Computed values

hybrid DFT (HSE06) gives Mn3F8·12H2O in P-1 a maximum magnitude of the atomic-sphere moment μ(Mn) of 4.26 Bohr magnetons.

r2SCAN+rVV10 gives BaAgAsS4 in I-4 an energy above the convex hull of 133 meV per atom, an E_coh of 3.71 eV atom⁻¹ and a mass density of 3.65 g/cc.

hybrid DFT (HSE06) predicts that C20H26Cl4F2N8P4 in P-1 has a theoretical band-gap energy of 4.8 eV.

r2SCAN+rVV10 gives PuBr2Cl2 in Cmmm an average Bader volume of Pu of 19.1 Å3, an average Bader volume of Br of 35.9 Å3 and an average Bader volume of Cl of 33.0 Å3.

DFT (r2SCAN) gives Ti2NbTe in P4/mmm a real relative permittivity (n² − k²) at 633 nm of 1.9 and an optical dielectric constant (imaginary part, 633 nm) of 19.

hybrid DFT (HSE06) predicts that manganese(II) chromate in C2/m has a theoretical min. direct gap of 2.32 eV.

DFT (r2SCAN) gives SrRh2Ga2B in P4/mmm a magnetic moment of 0.1 μ_B/atom.

r2SCAN + SOC gives Ba3PN in P63/mmc a VB split-off energy of 0.11 eV, a valence-band spin splitting of 0.00 meV, a valence-band spin-splitting strength α_v of 0.00 eV Å, a spin splitting Δ_CB of 0.00 meV and a CB spin-splitting coefficient α of 0.00 eV Å.

hybrid DFT (HSE06) predicts that CsBiSiS4 in P21/c has a theoretical band-gap energy of 3.1 eV.

DFT (r2SCAN) predicts that RbBa(CO3)F in P-6m2 has a m_n* parallel to the (001) plane of 0.61 m₀ and an electron effective mass along [001] of 0.56 m₀.

DFT (r2SCAN) predicts that BaLaSn3 in Cmcm has a spectral reflectance R(λ) at 450 nm of 49 %, a spectral reflectance R(λ) at 550 nm of 45 %, a spectral reflectance R(λ) at 633 nm of 44 % and a spectral reflectance R(λ) at 650 nm of 45 %.

DFT (r2SCAN) gives magnesium metavanadate in C2/m an average Mg Bader charge of 1.79 e, an average V Bader charge of 2.31 e and an average O Bader charge of -1.07 e.

DFT (r2SCAN) predicts that Zr2Au2Zn15 in R-3m has a N(E_F) of 0.25 per eV per atom.

r2SCAN+rVV10 predicts that C2H7BF4N4O in P21/c has an energy above the convex hull of 19 meV per atom, an E_coh of 4.55 eV atom⁻¹ and a mass density of 1.92 g/cc.

r2SCAN+rVV10 gives TlNpCl6 in P-31c an electron effective mass m_n* (density of states) of 7.5 m₀, a conduction-band effective DOS at 300 K of 5.2e+20 per cm³, a gap to the next-higher conduction band in the same spin channel of 0.00 eV, a spin splitting between the conduction band edges of 0.75 eV, a valence-band hole effective mass of 1.9 m₀ and a hole density-of-states effective mass of 1.1 m₀.

DFT (r2SCAN) predicts that Y3IrAgAuIn3 in P-6 has a principal EFG component V_zz at the Y site of 5.40 ×10²¹ V/m², a (V_xx − V_yy)/V_zz at the Y site of 0.27, a principal EFG component V_zz at the Ag site of 5.53 ×10²¹ V/m², a (V_xx − V_yy)/V_zz at the Ag site of 0.00, a principal EFG component V_zz at the In site of -9.89 ×10²¹ V/m² and a (V_xx − V_yy)/V_zz at the In site of 0.33.

DFT (r2SCAN) predicts that skutterudite rhodium triantimonide has a Rh-4d N(E_F) per eV per Rh atom of 0.004, a Sb-5s N(E_F) per eV per Sb atom of 0.001 and a Sb-5p N(E_F) per eV per Sb atom of 0.001.

DFT (r2SCAN) predicts that Na3Li3Al2F12 garnet has an average Na Bader charge of 0.91 e, an average Li Bader charge of 0.91 e, an average Al Bader charge of 2.64 e and an average F Bader charge of -0.89 e.

r2SCAN+U gives tetragonal La-4310 an average La Bader charge of 2.14 e, an average Ni Bader charge of 1.41 e and an average O Bader charge of -1.28 e.

DFT (r2SCAN) gives Ca3La3Pd4 in Amm2 a n(La 5d) per atom summed over filled states of 2.2, a La 5d-band center vs. E_F (occupied states) of -1.99 eV, a n(La 4f) per atom summed over filled states of 0.1, a La 4f-band center vs. E_F (occupied states) of -2.18 eV, a n(Pd 4d) per atom summed over filled states of 9.4 and a Pd 4d-band center vs. E_F (occupied states) of -3.24 eV.

DFT (r2SCAN) gives Li4Ba2SrP4 in Immm a nearest-neighbour spacing d(P–P) of 2.28 Å, a nearest-neighbour spacing d(Li–Li) of 2.66 Å, a minimum Li–P interatomic distance of 2.71 Å, a minimum Sr–P interatomic distance of 3.13 Å and a minimum Li–Ba interatomic distance of 3.16 Å.

DFT (r2SCAN) gives Li3ScNp2Se6 in C2/m an average Bader volume of Li of 4.1 Å3, an average Bader volume of Sc of 11.1 Å3, an average Bader volume of Np of 21.6 Å3 and an average Bader volume of Se of 35.8 Å3.

DFT (r2SCAN) gives AlB2-type vanadium diboride a bulk modulus K of 297 GPa. Measurements on it find a bulk modulus of 286 GPa.

r2SCAN+rVV10 predicts that ordered Ba2.5Sr0.5Bi2 in C2/m has an elastic stiffness constant C11 of 34.4 GPa, an elastic stiffness constant C12 of 23.1 GPa, an elastic stiffness constant C13 of 9.7 GPa, an elastic stiffness constant C22 of 45.3 GPa, an elastic stiffness constant C23 of 17.8 GPa and an elastic stiffness constant C33 of 54.0 GPa.